First-principles data

- TiSi (titanium monosilicide) (P4/mmm, tetragonal): AM05 (remark: doubtful) N(E) within ~0.2 eV of E$_F$ 0.528 states/eV per atom
- Sr$_2$PtZn (R3m, rhombohedral): LDA N(E) within ~0.2 eV of E$_F$ 0.511 states/eV per atom, average electron speed at the Fermi level 5.272 10⁵ m/s
- CuPtO$_3$ (R$\bar{3}$, rhombohedral): vdW-DF2 N(E) within ~0.2 eV of E$_F$ 0.786 states/eV per atom
- Al$_4$Sb$_3$Se (Pmm2, orthorhombic): HSE06 N(E) within ~0.2 eV of E$_F$ 0.232 states/eV per atom